Formula; Symmetry; Theory; Result
AcRuGeN; P4/nmm; HSE; calculated band gap with spin-orbit coupling 0.00 eV
La₃Pt₂Cu₄; C2/m; r²SCAN; "interband ε2 (3 eV) 13; interband ε2 (5 eV) 6.4"
Ni₄GeB; C2/c; r²SCAN; "mean Bader charge (Ni) 0.01 e; mean Bader charge (Ge) 0.12 e; mean Bader charge (B) -0.18 e"
La₄Sb₂PTe; P2/m; r²SCAN+rVV10; "band centre from the Fermi level (filled shells, Sb 5p) -2.14 eV; electrons per atom (filled shells, P 3p) 3.9; band centre from the Fermi level (filled shells, P 3p) -2.46 eV; electrons per atom (filled shells, Te 5s) 1.6; band centre from the Fermi level (filled shells, Te 5s) -11.99 eV; electrons per atom (filled shells, Te 5p) 4.4"
LaYNi₂; Amm2; r²SCAN; "permittivity at 633 nm (ε1) 0.88; permittivity at 633 nm (ε2) 20"
SrCuScTe₃; P2₁/m; r²SCAN+rVV10; "quadrupole coupling size (Cu) 6.76 MHz; highest NQR line (Cu) 3.43 MHz; field gradient Vzz (Sc) -0.94 ×10²¹ V/m²; field gradient's asymmetry (Sc) 0.13; quadrupole coupling size (Sc) 4.99 MHz; highest NQR line (Sc) 1.07 MHz"
Tl₂CeBiS₄; P2/m; r²SCAN+rVV10; net magnetic moment 0.00 μB per atom
La5SbTe5; C2/m; r²SCAN+rVV10; "elastic constant (C44) 13.4 GPa; elastic constant (C55) 37.5 GPa; elastic constant (C66) 14.2 GPa; elastic constant (C15) -16.4 GPa; elastic constant (C25) 0.8 GPa; elastic constant (C35) 17.4 GPa"
Rb₂Pd₄U₆S₁₇; P4/mnc; HSE; calculated band gap 1.69 eV
barium tetragermanate-type BaSi₄O₉; P321; r²SCAN; "gap slope with pressure 48.9 meV/GPa; calculated gap slope with log volume -5.94 eV; calculated least direct gap slope with log volume -5.94 eV; hydrostatic bulk modulus 121 GPa"
V₆MoCr₅; Cmmm; r²SCAN; formation energy 0.02 eV per atom
LaYRu2Zn; Imm2; r²SCAN; "absorption of a small sphere in water (400 to 700 nm) 13 μm²/μm³; absorption of a small sphere in water (700 to 1350 nm) 5.0 μm²/μm³"